Calculated properties

Crystal & Space group & Case & Theory & Remark & Effective mass of electrons [m_e] \\
\hline
2H-tungsten(IV) telluride & - & ultrathin sheet, number of layers: 4 & DFT-LDA & - & 0.42 \\
SrPbHfTiO$_6$ & I$\bar{4}$ & - & GGA-PBE & doubtful & 0.91 \\
Sb$_2$SeTe$_2$ & R3m & ultrathin sheet, 1L & DFT-LDA & - & 0.10 \\
AlB$_3$N$_2$P$_2$ & P2$_1$/m & - & PBE+D3(BJ) & - & 0.56 \\
ScIn$_2$Y$_3$Al$_6$N$_{12}$ & P31m & - & AM05 & - & 0.26 \\
As$_2$Se$_2$S & - & ultrathin sheet & revTPSS & - & 0.83 \\
AlIn$_2$F$_9$ & P$\bar{3}$m1 & - & GGA-PBEsol & - & 0.48 \\
GaAl$_4$P$_3$As$_2$ & R3m & - & WC & - & 0.33 \\
alpha-germanium(II) selenide & - & ultrathin sheet, number of layers: 2 & DFT-LDA & doubtful & 0.16 \\
AgGaBr$_4$ & Cmcm & - & DFT-LDA & - & 0.40 \\
TiGeN$_2$O & Cc & - & revPBE & doubtful & 2.12 \\
Sc3AlInN5 & P2/m & - & GGA-PBE & doubtful & 0.49 \\